| compound | symmetry | system | method | result |
|---|---|---|---|---|
| rock-salt TaC | Fm-3m | +1.6% biaxial strain in the (001) plane | DFT-PBEsol | lowest optical phonon frequency at Γ (imaginary shown as negative) 508.2 1/cm |
| Cs2SI2Br4 | I4/mmm | - | DFT-r2SCAN | ΔHf -1.02 eV per atom |